{"compound": "gas-phase dissociative electron attachment e⁻ + Si(vinyl)4 → Si(vinyl)3⁻ + C2H3", "method": "r2SCAN-D4//ωB97X-D3(BJ)", "remark": "not checked against measurements", "thermochemical threshold energy at 0 K [eV]": 2.49}
{"compound": "hydroxylated monoclinic HfO2(-111), with 2.3 terminal OH and 2.3 bridging OH per nm²", "system": "band of the Hf-O stretch of O bonded to Hf and Si (mixed with the skeletal bend at Si bonded to three C and O; one mode per cell) at the reacting site after the step O-H* + SiMe3Cl → O-SiMe3* + HCl, 1.3 nm² cell", "method": "rev-vdW-DF2", "remark": "the product may have lower forms", "mean length of the stretching bonds [Å]": 2.013}
{"compound": "gaseous InMe2(OSiMe3)", "system": "name: dimethyl(trimethylsiloxo)indium", "method": "ωB97M-V//ωB97X-D3(BJ)", "C 2p share of the orbital emptied by vertical ionization [%]": 44, "O 2p share of the orbital emptied by vertical ionization [%]": 42, "root-mean-square radius of the orbital emptied by vertical ionization [Å]": 2.3}
{"compound": "amorphous SiO2 with 4.1×10¹⁴ OH/cm²", "system": "reaction O-H* + Ru(EtCp)(NC4H4) → O-Ru(EtCp)* + pyrrole (Ru(EtCp)(NC4H4) = (ethylcyclopentadienyl)(pyrrolyl)ruthenium), 1.45 nm² cell", "method": "r2SCAN+rVV10", "remark": "not checked against measurements; one patch of a glass that a learned potential made; the slab has a lower form", "reaction energy (from the separated reactants to the adsorbed products) [eV]": -0.73, "reaction energy (from the separated reactants to the separated products) [eV]": 0.75, "reaction energy (from the separated reactants to the separated products, with the surface annealed) [eV]": 0.55, "desorption energy of the gaseous product [eV]": 1.48}
{"compound": "an isolated pair of neutral Li and Zr atoms", "system": "lowest electronic state found", "method": "scalar-relativistic r2SCAN", "highest occupied orbital energy (2.4 Å apart) [eV]": -3.14}
{"compound": "bare (100) face of TiN vs. amorphous SiO2 with 4.1 OH per nm²", "system": "initial uptake of MoCl5 after the inhibitor benzotriazole (100 Pa; a layer with a one-molecule gap in each cell wherever it stays), precursor at 10 Pa", "method": "transition-state theory on optB88-vdW//r2SCAN+rVV10 (no better than guessing on published processes)", "remark": "r2SCAN+rVV10 missed its lab check on sticking probabilities; first steps on ideal surfaces, not a film's selectivity; one patch of a glass that a learned potential made; the slab has a lower form; this approach missed its lab check on selectivity; uptake on SiO2 may be too low; uptake on TiN(100) is rough", "log10 of the uptake rate on TiN(100) over that on SiO2 (250 °C)": -8.3}
{"compound": "bond cleavage in HCOOH* yielding CHOH* and O* on the (0001) facet of Ru after preadsorption of 1.3 C5H4Et per nm²", "system": "1.59 nm² cell", "method": "r2SCAN+rVV10//rev-vdW-DF2", "remark": "not checked against measurements; an adsorbed state may be short-lived", "reaction energy (each species adsorbed separately) [eV]": -0.76}
{"compound": "SiMe3F adsorbed on bare Cu(111)", "system": "coverage 1.14 per nm², intact", "method": "r2SCAN+rVV10", "net Bader charge on the adsorbate [e]": -0.06, "work function change on adsorption [eV]": -0.94}
{"compound": "reaction Co(CH3CH(CH2)NC(CH3)NCH(CH3)CH3)(iPr-amd)* → Co(iPr-amd)* + CH3CH(CH2)NC(CH3)NCH(CH3)CH3* on Al/Co-terminated CoAl(110)", "system": "iPr-amd: N,N'-diisopropylacetamidinate", "method": "optB88-vdW//rev-vdW-DF2", "remark": "the same calculation in rev-vdW-DF2 missed its lab check; the program warned about an electronic state", "activation barrier from the adsorbed reactant [eV]": 1.02}
{"compound": "O interstitial defect in a low-density amorphous InGaZnO4 network (5.53 g cm⁻³)", "method": "HSE", "remark": "a learned potential made the glass; not checked against measurements, and a related check on crystals missed", "standard deviation over sites of the transition level (0/-2) [eV]": 0.26, "standard deviation over sites of the transition level above valence band (0/-2) [eV]": 0.32}
{"compound": "V2B3", "space_group": "Cmcm", "method": "r²SCAN", "remark": "not checked against measurements", "ballistic conductance per area (across the (111) plane) [×10¹⁵ S/m²]": 0.766, "ballistic conductance per area (mean over all planes) [×10¹⁵ S/m²]": 0.741}
{"compound": "gas-phase reaction Al(N(CH3)2)2(EtCp) → AlH(N(CH3)2)(EtCp) + CH3NCH2", "method": "ωB97M-V//PBE0-D3(BJ)", "remark": "this method missed its lab check on main-group barriers", "activation enthalpy at 298 K (one step) [kJ/mol]": 182.0}
{"compound": "diamond cubic Si", "space_group": "Fd-3m", "system": "interstitial Ge, net spin 1 μB at charge +1 and 0 μB at charge 0, in a metastable form at charge 0", "method": "HISS", "remark": "one charge is never the lowest (negative U); such values missed their lab check", "relaxation energy (charge +1, from the geometry of charge 0) [eV]": 0.51, "relaxation energy (charge 0, from the geometry of charge +1) [eV]": 0.24}
{"compound": "orthorhombic zirconium disilicide (ZrSi2)", "space_group": "Cmcm", "system": "W incorporated on the Si sublattice (W_Si), the 4c Si site whose nearest neighbor is Si at 2.60 Å", "method": "RPBE", "remark": "not checked against measurements", "formation energy relative to that of W's most stable site (extreme Zr-rich limit, where a native defect costs no energy) [eV]": 0.54, "formation energy relative to that of W's most stable site (extreme Si-rich limit, where a native defect costs no energy) [eV]": 4.09, "formation energy relative to that of W's most stable site (chemical potentials midway between their two extremes) [eV]": 1.87}
{"compound": "Hf0.5Zr0.5O2/SiO2 (IL)/Si(001)", "system": "O atom (bonded to 3 Zr at 2.12 to 2.35 Å and 1 Hf at 2.19 Å; 4.0 Å into the amorphous Hf0.5Zr0.5O2 from the SiO2/Hf0.5Zr0.5O2 interface nearest the channel's upper face) in a stack", "method": "r2SCAN ΔSCF on HSE06 geometries", "remark": "atoms' shifts narrowly missed their lab check; one small model of the interface; a final state kept from drawing electrons into an empty level; includes this model's interface dipole", "core-level O 1s binding-energy shift (relative to the mean line inside the amorphous SiO2 on the channel's upper face) [eV]": -1.60}
{"compound": "amorphous In-Ga oxide (In:Ga = 1:5)", "system": "60 Ga atoms, defect-free, quenched sample 1", "method": "r²SCAN", "remark": "not checked against measurements; a learned potential made the glass", "standard deviation over atoms of the initial-state Ga 1s shift [eV]": 0.27, "lowest initial-state Ga 1s binding-energy shift (relative to their mean) [eV]": -0.55, "highest initial-state Ga 1s binding-energy shift (relative to their mean) [eV]": 0.58}
{"compound": "regular near-interface Si-Si bond in SiO2/Si(001) after H addition (model 3)", "system": "1.6 Å into the Si from interface 1", "method": "HISS", "remark": "one site in one model; shallow levels aren't counted; the passivant doesn't stay bonded at the defect; the defect moves or rebonds away from this site", "stable charge with the Fermi level at the VBM of Si [e]": 1, "stable charge with the Fermi level at the CBM of Si [e]": -1}
{"compound": "2H-MoS2", "space_group": "P63/mmc", "system": "Pd on Mo's site", "method": "r2SCAN+rVV10", "remark": "this charge state isn't settled", "Bader charge of the Pd atom (defect charge 0) [e]": 0.34, "Bader charge of the Pd atom (defect charge -2) [e]": 0.35}
{"compound": "the reaction Mo(CH2CHCHCH2)* + O* → Mo(CH2CHCCH2)* + OH* on Mo(110)", "method": "harmonic transition-state theory on rev-vdW-DF2", "remark": "this method missed its lab check on barriers; a bond is so stretched that an adsorbate may be little more than its pieces", "log10 of the backward rate constant in s⁻¹ (300 °C, per site at unit coverages)": 6.5}
{"compound": "P42/nmc tetragonal Hf0.5Zr0.5O2, Eu on 6.25% of cation sites, compensating O vacancies on 1.56% of O sites", "system": "stress-free, one quasi-random Hf15Zr15Eu2O63 cell", "method": "HSE", "remark": "not checked against measurements; the tetragonal cell is distorted, and is tetragonal only on average", "mean optical permittivity": 4.53}
{"compound": "amorphous Si3N4 with 4.3 NH2 and 4.3 NH per nm²", "system": "reaction N-[C4H8O]* + Hf(NEtMe)4 → N-Hf(NEtMe)3* + [C4H8O]NEtMe* (Hf(NEtMe)4 = tetrakis(ethylmethylamido)hafnium) at a full inhibitor layer of butanal (bound by butanal → C4H8O*; 0.9 per nm²), 1.16 nm² cell", "method": "rev-vdW-DF2//r2SCAN+rVV10", "remark": "not checked against measurements; its edge-sharing tetrahedra may be unusually reactive; one patch of a glass that a learned potential made; the slab has a lower form", "reaction energy (from the separated reactants to the adsorbed products) [eV]": 0.05}
{"compound": "vacant O site near the boundary between non-crystalline SiO2 and non-crystalline InGaZnO4 (model 2)", "system": "5.4 Å into the amorphous SiO2 from interface 1, total charge 0, reaction: Si-Si + a free H atom → Si• + H-Si, or a bridge of H", "method": "LC-ωPBE", "remark": "one path at one site in one model; not checked against measurements", "energy of the final state relative to the neutral site alone and a free H atom [eV]": -0.85}
{"compound": "vacant O site in amorphous In–Ga–Zn oxide (In:Ga:Zn = 2:1:3)", "system": "162-atom sample no. 5", "method": "HSE", "remark": "a learned potential made the glass; not checked against measurements", "long-range migration barrier from the deepest site (charge +2) [eV]": 1.37}
{"compound": "tetragonal Nb4N3", "space_group": "I4/mmm", "system": "Cu in an interstitial position (Cu_i)", "method": "r²SCAN", "remark": "not checked against measurements", "solution energy (against bulk Cu) [eV]": 2.95}